DFT results

Crystal & Space group & observed & Method & Remark & Formation energy [eV/atom] \\
\hline
Sr$_3$Pt & P6$_3$22 & - & GGA-PBEsol & - & -0.5 \\
Ni$_2$CuSn$_4$ & R$\bar{3}$m & - & GGA-PBEsol & - & -0.2 \\
Rb2AgRuF6 & Fm-3m & - & GGA-PBEsol & - & -1.9 \\
cubic CaSiO3 perovskite & Pm-3m & CaSiO3 (wollastonite, P-1): formation enthalpy = -1631.5 kJ/mol (298 K, assessed for consistency with phase equilibria) & WC & - & -3.0 \\
InAlAs$_2$ & P3m1 & - & r²SCAN & - & -0.5 \\
La2MoO6 & Ccce & - & GGA-PBEsol & - & -3.0 \\
V$_3$Co$_2$ & C2/c & - & r²SCAN+rVV10 & - & 0.1 \\
TaPtSi & Pnma & - & GGA-PBEsol & - & -0.8 \\
Pt$_3$Ni$_2$CuAl$_6$ & Cmmm & - & vdW-DF-C09 & - & -0.7 \\
MnNi$_3$Co & I4mm & - & MACE-MPA-0 (machine-learned potential) & - & 0.0 \\
Sr$_2$Ag$_2$MnO$_2$Se$_2$ & I4/mmm & - & HSE & - & -1.6 \\
MoReSe2Te2 & P-6m2 & - & DFT-LDA & doubtful: it includes the strain energy of another functional's geometry & -0.2 \\
TaCu2 & Cmcm & - & r²SCAN & - & 0.1 \\
V$_2$CrRh$_5$ & Cm & - & r²SCAN & doubtful & -0.3 \\
CaIr2Al7 & I4/mmm & - & GGA-PBEsol & - & -0.5 \\
CaCu$_6$Si$_2$ & P4/mmm & - & PET-OMAD-S (machine-learned potential) & - & -0.2 \\
Fe14AlGa & Cmmm & - & r²SCAN & - & -0.1 \\
SnSc$_2$Te$_4$ & R$\bar{3}$m & - & SevenNet-l3i5 (machine-learned potential) & doubtful: it includes the strain energy of another functional's geometry & -0.4 \\
TlGaF$_6$ & R$\bar{3}$ & - & vdW-DF-cx & - & -2.2 \\
Ag2CuAsTe4 & I-4 & - & GGA-PBEsol & - & 0.0 \\
La$_2$GaTe & R$\bar{3}$m & - & r²SCAN & - & -1.2 \\
Ti$_2$SiGeO$_8$ & I$\bar{4}$m2 & - & r²SCAN & - & -2.8 \\
PbSnS$_2$ & Amm2 & - & MACE-MPA-0 (machine-learned potential) & doubtful: it includes the strain energy of another functional's geometry & -0.5 \\
Li$_2$LaSi$_2$ & P4/mmm & - & AM05 & - & -0.4 \\